Crystal & Space group & Theory & Result \\
\hline
triclinic NaNpO$_6$As & P$\bar{1}$ & r2SCAN+U & volume 15.7 Å³/atom \\
orthorhombic Cu$_6$TiSc$_5$ & Immm & r2SCAN meta-GGA & plasma frequency 3.50 eV; rms Fermi velocity 3.44 ×10⁵ m/s; resistivity times mean free path 14.5 ×10⁻¹⁶ Ω m²; lowest plasma frequency 2.88 eV; highest plasma frequency 3.85 eV; resistivity times mean free path along best axis 12.9 ×10⁻¹⁶ Ω m² \\
CsRb2TaPo4 & I-42m & HSE06 hybrid DFT & calculated least direct gap 1.70 eV; calculated band gap with spin-orbit coupling 1.23 eV; calculated least direct gap with spin-orbit coupling 1.23 eV \\
monoclinic ThAg$_2$Na$_2$Se$_4$ & C2/m & r2SCAN+rVV10 & band centre from the valence band top (filled shells, Se 4p) -2.37 eV \\
ZrSe2I2 & C2/m & r2SCAN+rVV10 & hole density of states mass 4.0 m_e; effective density of valence states at 300 K 2e+20 per cm³; distance to the next valence band 0.07 eV \\
cubic GaIrTi$_6$ & Pm$\bar{3}$ & r2SCAN meta-GGA & states at the Fermi level per eV per atom of its element (Ti 3d) 0.73; states at the Fermi level per eV per atom of its element (Ir 5d) 0.20; states at the Fermi level per eV per atom of its element (Ga 4s) 0.015; states at the Fermi level per eV per atom of its element (Ga 4p) 0.087 \\
triclinic Y$_2$MoO$_{10}$Se$_2$ & P$\bar{1}$ & r2SCAN shifted to the HSE06 gap & onset of direct absorption at 1 per μm 4.57 eV; calculated onset above band gap 0.15 eV; onset of direct absorption at 10 per μm 5.20 eV; direct absorption at 589 nm 0.00 per μm; efficiency of an ideal solar cell 0.5 μm thick by direct absorption 0.0 % \\
orthorhombic In$_2$Sc$_3$Y$_3$ & Pmmm & r2SCAN meta-GGA & plasma frequency 2.41 eV; rms Fermi velocity 2.69 ×10⁵ m/s; resistivity times mean free path 26.1 ×10⁻¹⁶ Ω m²; lowest plasma frequency 2.26 eV; highest plasma frequency 2.50 eV; resistivity times mean free path along best axis 24.5 ×10⁻¹⁶ Ω m² \\